formula  symmetry  case  theory  result
Li1 N1 O3  C2/c  chlorine atom occupying an oxygen lattice site (ClO), site fraction 1/18  r²SCAN  substitution energy 2.46 eV
(010) Pb4 S1 Se1 Te2 surface  Cm  8.8 Å thin film  HSE  CBM depth below vacuum 3.56 eV
Mo1 Se8 Ti1 Zr2  C2/m  two-dimensional structure, 1L nanosheet  DFT-LDA  work function Φ 5.45 eV
Ti2Co  I4/mmm  (100) surface, 11.8 Å film  HSE  average DOS within approximately ±0.2 eV of the Fermi level 0.412 states/eV per atom; spin polarisation in the vicinity of the Fermi level 13.58 %; highest spin magnetic moment among all atomic sites 1.627 Bohr magnetons